When Re substituting for In in rock-salt InAs [Fm-3m] (1 in 16) is calculated with r2SCAN (remark: doubtful), the near-Fermi-level density of states (DOS, window half-width ≈ 0.4 eV) is 0.424 states/eV per atom.
We ran LDA on a S dopant on a C site (S_C) in yttrium tin carbide (Y3SnC) [R-3m] (1 in 7) and found that its near-Fermi-level density of states (DOS, window half-width ≈ 0.4 eV) is 0.486 states/eV per atom.
We ran WC on a neutral C interstitial (C_i) in Y2Sc2Ge2N [I4/mmm] (35-atom cell) and found that its near-Fermi-level density of states (DOS, window half-width ≈ 0.4 eV) is 0.498 states/eV per atom.
When Si substituting for Ge (site 2 of 4) in Y3Mn2Ge7 [Cmmm] (14.3% Si) is calculated with HSE06, the near-Fermi-level density of states (DOS, window half-width ≈ 0.4 eV) is 0.396 states/eV per atom.
When a Ge dopant on a Te site (Ge_Te) in platinum telluride (PtTe) [R-3m] (1 in 14) is calculated with r²SCAN+rVV10, the near-Fermi-level density of states (DOS, window half-width ≈ 0.4 eV) is 0.424 states/eV per atom.
When a neutral Ru vacancy defect (v_Ru) (next to 2 Nb, 2 Ta and 4 Ti) in intermetallic Ti3Ta2NbRu6 [I4/mmm] (24-atom cell) is calculated with rev-vdW-DF2, the near-Fermi-level density of states (DOS, window half-width ≈ 0.4 eV) is 0.775 states/eV per atom.
We ran PBEsol on Hf6FeAs2 [P-62m] and found that its near-Fermi-level density of states (DOS, window half-width ≈ 0.4 eV) is 0.785 states/eV per atom, its arithmetic mean of the Voigt and Reuss shear moduli is 82.45 GPa, its VRH Young's modulus is 208.4 GPa, its elastic tensor component C11 is 247.8 GPa, its elastic tensor component C12 is 107.0 GPa and its elastic tensor component C44 is 101.8 GPa.
We ran HSE06 on a neutral Sr vacancy defect (v_Sr) in Sr2Fe2OSe2F2 [I4/mmm] (36-atom cell) and found that its near-Fermi-level density of states (DOS, window half-width ≈ 0.4 eV) is 0.013 states/eV per atom, its total spin moment per cell is 34 μ_B and its maximum site-projected spin moment is 3.818 μ_B.
When an Au dopant on a Rh site (Au_Rh) in intermetallic TaNbMoRh [F-43m] (1 in 8) is calculated with PBEsol, the near-Fermi-level density of states (DOS, window half-width ≈ 0.4 eV) is 0.883 states/eV per atom.
When a Ni dopant on a Rh site (Ni_Rh) in rhodium silicide (RhSi2) [C2/m] (1 in 12) is calculated with r2SCAN (remark: doubtful), the near-Fermi-level density of states (DOS, window half-width ≈ 0.4 eV) is 0.226 states/eV per atom.
We ran r²SCAN+SOC on P substituting for N (3-fold site) in Ca3TaNb3N8 [R-3m] (12.5% P) and found that its near-Fermi-level density of states (DOS, window half-width ≈ 0.4 eV) is 0.266 states/eV per atom.
We ran HSE06 on a Ga dopant on an Al site (Ga_Al) in intermetallic Sc3Pt2Al [C2/m] (1 in 6) and found that its near-Fermi-level density of states (DOS, window half-width ≈ 0.4 eV) is 0.475 states/eV per atom.
We ran BEEF-vdW on Au2CuIn [I-4m2] and found that its near-Fermi-level density of states (DOS, window half-width ≈ 0.4 eV) is 0.285 states/eV per atom.
We ran HSE06+D3(BJ) on AsP3 [R3m] and found that its near-Fermi-level density of states (DOS, window half-width ≈ 0.4 eV) is 0.128 states/eV per atom.
We ran rev-vdW-DF2 on Ca5Ir3O12 [P-62m] and found that its near-Fermi-level density of states (DOS, window half-width ≈ 0.4 eV) is 0.544 states/eV per atom.
We ran LDA on a neutral Sc-on-Zn antisite (Sc_Zn) in intermetallic ScCuZnAl [F-43m] (32-atom cell) and found that its near-Fermi-level density of states (DOS, window half-width ≈ 0.4 eV) is 0.406 states/eV per atom.